1. HfTa2Te6 (C2/m), start: r²SCAN: G0W0 from r²SCAN G0W0 quasiparticle weight at the Fermi level (r2SCAN starting point) 0.694, band narrowing at E_F from r2SCAN to G0W0 0.00 %, G0W0 occupied bandwidth (r2SCAN starting point) 6.19 eV
2. Y₅Zn₂Sb (I4/mcm, no. 140), start: r²SCAN: G0W0 from r²SCAN G0W0 quasiparticle weight at the Fermi level (r2SCAN starting point) 0.67, band narrowing at E_F from r2SCAN to G0W0 2 %, G0W0 occupied bandwidth (r2SCAN starting point) 6.02 eV
3. Tl2Sb3Te6 (R-3m), start: r²SCAN: G0W0 from r²SCAN G0W0 quasiparticle weight at the Fermi level (r2SCAN starting point) 0.726, band narrowing at E_F from r2SCAN to G0W0 0.00 %, G0W0 occupied bandwidth (r2SCAN starting point) 6.04 eV
4. B11 TiCu, start: r²SCAN: G0W0 from r²SCAN G0W0 quasiparticle weight at the Fermi level (r2SCAN starting point) 0.66, band narrowing at E_F from r2SCAN to G0W0 1 %, G0W0 occupied bandwidth (r2SCAN starting point) 8.31 eV
5. MgZr₄N₅ (I4/m, no. 87), start: r²SCAN: G0W0 from r²SCAN G0W0 quasiparticle weight at the Fermi level (r2SCAN starting point) 0.73, band narrowing at E_F from r2SCAN to G0W0 -3 %, G0W0 occupied bandwidth (r2SCAN starting point) 7.86 eV
6. Ti₃ON (R3c, no. 161), start: r²SCAN: G0W0 from r²SCAN G0W0 quasiparticle weight at the Fermi level (r2SCAN starting point) 0.66, band narrowing at E_F from r2SCAN to G0W0 0.00 %, G0W0 occupied bandwidth (r2SCAN starting point) 3.24 eV
7. MnNb3S6 (P6322), start: r²SCAN: G0W0 from r²SCAN G0W0 quasiparticle weight at the Fermi level (r2SCAN starting point) 0.66, band narrowing at E_F from r2SCAN to G0W0 -2 %, G0W0 occupied bandwidth (r2SCAN starting point) 7.15 eV
8. osbornite (TiN), start: r²SCAN: G0W0 from r²SCAN G0W0 quasiparticle weight at the Fermi level (r2SCAN starting point) 0.66, band narrowing at E_F from r2SCAN to G0W0 2 %, G0W0 occupied bandwidth (r2SCAN starting point) 8.57 eV
9. Sr₃Nb₅O₁₅ (C2/m, no. 12), start: r²SCAN: G0W0 from r²SCAN G0W0 quasiparticle weight at the Fermi level (r2SCAN starting point) 0.615, band narrowing at E_F from r2SCAN to G0W0 -2 %, G0W0 occupied bandwidth (r2SCAN starting point) 0.38 eV